crystal  space group  case  functional  remark  result
FeMnGe  Pmmn  +2.4% biaxial strain in the (001) plane  r2SCAN  -  magnetic moment per atom 1.90 μB/atom
GeH$_3$Cl  Cmc2$_1$  -  rVV10  -  calculated band gap 4.20 eV
FrKMnF5  Pmmm  +3.6% shear strain between [001] and [100]  HSE06  -  largest local spin magnetic moment μ$_{spin}$ 3.461 μ_B; strain energy per atom 1.043 meV atom⁻¹; shear stress 0.446 GPa
In$_2$PdAu$_3$  P3m1  -  HSE06  -  electronic DOS in a window of about ±0.2 eV centered on the Fermi energy 0.269 states/eV per atom
Rb2Sb2SSe3  P1  -  PBEsol  -  V/N 34.7 Å^3/atom
ordered PuIn$_{0.5}$Ga$_{0.5}$  P4/mmm  -  LDA  -  electronic DOS in a window of about ±0.4 eV centered on the Fermi energy 2.026 states/eV per atom; largest local spin magnetic moment μ$_{spin}$ 4.880 μ_B
AuPdV$_2$S$_4$  P312  -0.5% uniaxial strain along [0001]  r2SCAN  -  cell length a 5.495 angstrom; cell length c 14.98 angstrom; mass per unit volume 6.785 g/cm3; average nearest-neighbor distance 2.310 angstrom; d$_{min}$(V–first shell) 2.324 angstrom; maximum first-shell bond length around vanadium 2.337 angstrom
SnMgBr$_6$  R-3  -  LDA  -  calculated band gap 1.13 eV
Ni$_3$PtCo$_4$  C2/m  -1.5% biaxial strain in the (100) plane  EAM (force field)  -  strain energy per atom 5.924 meV atom⁻¹; mean in-plane stress σ$_∥$ (positive = tensile) -5.809 GPa
K$_2$CsOCl  P4/mbm  -  PBEsol  -  cell length a 7.116 angstrom; cell length c 5.775 angstrom; mass per unit volume 2.982 g/cm3; average nearest-neighbor distance 2.826 angstrom
MnFe2Pt2Pd5  P4mm  on the lattice of MnFe2Pt2Ni5  PBEsol  -  average nearest-neighbor distance 2.492 angstrom; average nearest-neighbor distance at the 12-coordinate Pd site 2.566 angstrom
PtIr  I4$_1$/amd  -  r2SCAN  -  electronic DOS in a window of about ±0.2 eV centered on the Fermi energy 1.025 states/eV per atom; mean magnitude of the group velocity on the Fermi surface 4.869 10⁵ m/s
CdZn5S5Se  P3m1  -  PBEsol  -  m$_e$* 0.15 m₀
CuAlTe2  R3m  -  r2SCAN  -  V/N 27.5 Å^3/atom
AlGaNb2O8  Cm  +0.5% uniaxial strain along [001]  r2SCAN  -  maximum first-shell bond length around oxygen 2.206 angstrom; mean strain normal to the load axis -0.150 %
RhSr$_2$CdO$_5$  Immm  -2.25% biaxial strain in the (001) plane  PBEsol  -  V/N 13.5 Å^3/atom
Zn2Si2P3Sb  C2  on the lattice of Zn2Si2As3Sb  SevenNet-0 (machine-learned potential)  -  bulk modulus B$_0$ 43 GPa
ordered LaSi$_{0.25}$Ge$_{0.75}$  Cm  -  PBEsol  -  electronic DOS in a window of about ±0.2 eV centered on the Fermi energy 0.876 states/eV per atom; G$_{Hill}$ 39.79 GPa; modulus of elasticity (Hill average) 100.0 GPa; Poisson's ratio (Voigt–Reuss–Hill average) 0.257; longitudinal acoustic velocity (polycrystalline average) 4.332 km/s; shear sound speed (polycrystalline) 2.477 km/s
HfAu$_3$NaTe$_4$  P-43m  +3.6% biaxial strain in the (001) plane, other dimensions held  r2SCAN  -  calculated smallest direct gap 0.947 eV
Au3Cu  Pmmn  +1.6% biaxial strain in the (001) plane, other dimensions held  PBEsol  -  electronic DOS in a window of about ±0.2 eV centered on the Fermi energy 0.322 states/eV per atom; strain energy per atom 8.957 meV atom⁻¹; mean in-plane stress σ$_∥$ (positive = tensile) 5.230 GPa
RhSeBr  P3m1  on the lattice of RhTeBr  r²SCAN+rVV10  -  average nearest-neighbor distance 2.531 angstrom; average nearest-neighbor distance at the 3-coordinate Se site 2.483 angstrom
ZrTlAl2  P4/mmm  -  vdW-DF2  without LO-TO splitting  top zone-centre optical mode 226 1/cm
Ga$_2$CuHf  Cmcm  -  PET-MAD-S 1.6 (machine-learned potential)  -  frequency of the lowest Γ-point optical mode (negative values denote imaginary frequencies) 79.27 1/cm
Pt$_5$Y$_2$P$_2$  P4/mmm  on the lattice of Y2Rh5P2  r2SCAN  -  electronic DOS in a window of about ±0.2 eV centered on the Fermi energy 0.286 states/eV per atom